Calculated properties

MACE-MPA-0 (machine-learned potential) run on CuAu-ordered AlGaAs2 (space group P-4m2) finished: Γ-point frequency of the computational cell's topmost phonon branch = 331.1 1/cm, GaAs–AlAs mixing energy (F-43m endmembers as reference) = -2.030 meV/atom
PBEsol run on Hg3 S1 Se2 Te1 Zn1 (space group Pm, No. 6) finished: Γ-point frequency of the computational cell's topmost phonon branch = 248.7 1/cm, Hg3ZnSe2Te2–Hg3ZnSe2S2 mixing energy (Pm endmembers as reference) = 17.58 meV/atom
GFN1-xTB (tight binding) run on C1 Si5 Sn2 (space group P-42m, No. 111) finished: Γ-point frequency of the computational cell's topmost phonon branch = 472.4 1/cm
PBE run on Al1 Ga1 N2 (space group R-3m, No. 166) finished: Γ-point frequency of the computational cell's topmost phonon branch = 666.9 1/cm
rev-vdW-DF2 run on NiPt3O8 (space group P-3m1) finished: Γ-point frequency of the computational cell's topmost phonon branch = 591.5 1/cm, NiO2–PtO2 mixing energy (P-3m1 endmembers as reference) = 15.59 meV/atom, hole conductivity effective mass (directional harmonic mean) = 2.424 m_e
r²SCAN run on Ga1 In2 O6 Sc1 (space group R3, No. 146) finished: Γ-point frequency of the computational cell's topmost phonon branch = 637.5 1/cm
PBEsol run on LiH2N (space group Fddd) finished: Γ-point frequency of the computational cell's topmost phonon branch = 3391 1/cm
CHGNet 0.3.0 (machine-learned potential) run on O4 Sn1 V1 (space group I4_1md, No. 109) finished: Γ-point frequency of the computational cell's topmost phonon branch = 662.4 1/cm, VO2–SnO2 mixing energy (P42/mnm endmembers as reference) = -10.57 meV/atom
GFN1-xTB (tight binding) run on S1 Se1 W1 (space group Cm, No. 8) finished: Γ-point frequency of the computational cell's topmost phonon branch = 424.0 1/cm, WS2–WSe2 mixing energy (R3m endmembers as reference) = -24.20 meV/atom
SevenNet-0 (machine-learned potential) run on Al1 In1 O14 Sc2 Si4 (space group C2, No. 5) finished: Γ-point frequency of the computational cell's topmost phonon branch = 1095 1/cm, ScInSi2O7–ScAlSi2O7 mixing energy (C2 endmembers as reference) = 12.67 meV/atom
LDA run on B3 Ga1 P2 Sb2 (space group Cmm2, No. 35) finished: Γ-point frequency of the computational cell's topmost phonon branch = 651.4 1/cm, GaB3P4–GaB3Sb4 mixing energy (P-43m endmembers as reference) = 104.9 meV/atom
PBEsol run on Al1 B1 N2, 2D sheet finished: Γ-point frequency of the computational cell's topmost phonon branch = 1283 1/cm
LDA run on Al3GaAs4 (space group P-43m) finished: Γ-point frequency of the computational cell's topmost phonon branch = 381.2 1/cm
Stillinger-Weber (force field) run on ZnCd3Se4 (space group P-43m) finished: Γ-point frequency of the computational cell's topmost phonon branch = 297.4 1/cm
PBEsol run on O8 Ti3 Zr1 (space group I-42m, No. 121) finished: Γ-point frequency of the computational cell's topmost phonon branch = 781.2 1/cm
PBE run on Ge1 S1 (space group R3m, No. 160) finished: Γ-point frequency of the computational cell's topmost phonon branch = 200.0 1/cm
SevenNet-l3i5+D3(BJ) (machine-learned potential) run on BiInSTe2 (space group Cm) finished: Γ-point frequency of the computational cell's topmost phonon branch = 176.9 1/cm
PET-MAD-S 1.6 (machine-learned potential) run on Si4Ge3C (space group P-43m) finished: Γ-point frequency of the computational cell's topmost phonon branch = 584.1 1/cm, SiC–SiGe mixing energy (F-43m endmembers as reference) = 264.3 meV/atom
SevenNet-0 (machine-learned potential) run on Ba6 Hf1 O10 Ti1 (space group I-42m, No. 121) finished: Γ-point frequency of the computational cell's topmost phonon branch = 751.8 1/cm
rigid-ion Morse (force field) run on O4 Si1 Sn1 (space group Pmmm, No. 47) finished: Γ-point frequency of the computational cell's topmost phonon branch = 988.6 1/cm
PBE+D3(BJ) run on NaLiCl2 (space group P4/mmm) finished: Γ-point frequency of the computational cell's topmost phonon branch = 260.2 1/cm
r²SCAN run on Bi1 Fe1 V1 (space group F-43m, No. 216) finished: Γ-point frequency of the computational cell's topmost phonon branch = 310.7 1/cm
PBEsol run on Cd1 Mg1 O2 (space group P-4m2, No. 115) finished: Γ-point frequency of the computational cell's topmost phonon branch = 507.7 1/cm, CdO–MgO mixing energy (F-43m endmembers as reference) = -1.127 meV/atom
PBE run on KRbAl2Ge2O8 (space group P3) finished: Γ-point frequency of the computational cell's topmost phonon branch = 964.2 1/cm
Stillinger-Weber (force field) run on Cd4SeS3 (space group P-43m) finished: Γ-point frequency of the computational cell's topmost phonon branch = 372.9 1/cm, CdS–CdSe mixing energy (F-43m endmembers as reference) = 4.061 meV/atom
PBEsol run on Br1 Cl3 K4 (space group Pm-3m, No. 221) finished: Γ-point frequency of the computational cell's topmost phonon branch = 152.2 1/cm, KCl–KBr mixing energy (Fm-3m endmembers as reference) = 7.426 meV/atom
PET-MAD-S 1.6 (machine-learned potential) run on Ba3CaF4Cl4 (space group I4mm) finished: Γ-point frequency of the computational cell's topmost phonon branch = 324.3 1/cm, CaFCl–BaFCl mixing energy (P4/nmm endmembers as reference) = 26.08 meV/atom
SevenNet-0 (machine-learned potential) run on Hf1 O12 Pb4 Sn1 Zr2 (space group I4mm, No. 107) finished: Γ-point frequency of the computational cell's topmost phonon branch = 775.7 1/cm
PET-MAD-S 1.6 (machine-learned potential) run on H2 Sr1 (space group Fm-3m, No. 225) finished: Γ-point frequency of the computational cell's topmost phonon branch = 1085 1/cm
PET-MAD-S 1.6 (machine-learned potential) run on C3 Si5 Sn2 (space group Imm2, No. 44) finished: Γ-point frequency of the computational cell's topmost phonon branch = 841.0 1/cm
PBEsol run on Ga2 Se3 Te1 Tl2 (space group Fmm2, No. 42) finished: Γ-point frequency of the computational cell's topmost phonon branch = 258.7 1/cm, TlGaTe2–TlGaSe2 mixing energy (I4/mcm endmembers as reference) = 9.895 meV/atom
PET-MAD-S 1.6 (machine-learned potential) run on Cd4TeSe3 (space group P-43m) finished: Γ-point frequency of the computational cell's topmost phonon branch = 169.7 1/cm, CdSe–CdTe mixing energy (F-43m endmembers as reference) = 10.96 meV/atom